| Formula | System | Theory | Remark | Result |
|---|---|---|---|---|
| hydroxylated α-cristobalite SiO2(101) (single silanols, 4.9 OH/nm²) | band of the C-H stretch of CH2 bonded to C and N (the higher in wavenumber of 2 such; 7 modes per cell) at the reacting site after the step O-H* + Hf(NEt2)4 → O-Hf(NEt2)3* + HNEt2, 1.6 nm² supercell | r2SCAN+rVV10 | the product may have lower forms | mean length of the stretching bonds 1.099 Å; Cartesian force constant between the bond's two atoms (along the bond) 28.0 eV/Å² |
| hydroxylated m-HfO2(-111) surface (OH coverage: 2.3 nm⁻² terminal, 2.3 nm⁻² bridging) | band of the antisymmetric C-H stretch of CH2 bonded to Al and C (mixed with the antisymmetric C-H stretch of CH3 bonded to C; one mode per cell) at the reacting site after the step O-H* + AlEt3 → O-AlEt2* + C2H6, 1.3 nm² supercell | rev-vdW-DF2 | the product may have lower forms | mean length of the stretching bonds 1.107 Å |
| H-passivated Ge(111) surface with one H bonded to each top-layer Ge | band of the symmetric Mo-O stretch of O bonded to Mo (one mode per cell) at the reacting site after the step Ge-H* + MoO2Cl2 → Ge-MoO2Cl* + HCl, 1.2 nm² supercell | rev-vdW-DF2 | the product may have lower forms | mean length of the stretching bonds 1.700 Å |
| amorphous InGaZnO4 with 6.9 OH/nm² | band of the Ga-O stretch of OH bonded to Ga (one mode per cell) at the reacting site after the step O-MoO2Cl* + H2O → O-MoO2(OH)* + HCl (earlier: MoO2Cl2 binds at O-H and loses Cl as HCl), 1.2 nm² supercell | rev-vdW-DF2 | one small patch, and a learned potential made the glass; the product may have lower forms | mean length of the stretching bonds 1.878 Å |
| Ru(0001)-(2×2)-O (hcp hollow, 1/4 ML) | band of the Ru-O stretch of O bonded to four Ru (one mode per cell) at the reacting site after the step RuCp2 → Ru(C5H5)* + C5H5*, 1.0 nm² supercell | PBEsol | the product may have lower forms | mean length of the stretching bonds 2.039 Å |
| otherwise clean silicon(001)-2×1 with a top layer of germanium | band of the symmetric Si-H stretch of SiH2 bonded to two Ge (one mode per cell) at the reacting site before the step SiH2* → SiH* + H* (bridging neighbouring atoms of two dimers in one row (Ge and Ge)), 2.4 nm² supercell | PBEsol | - | mean length of the stretching bonds 1.509 Å |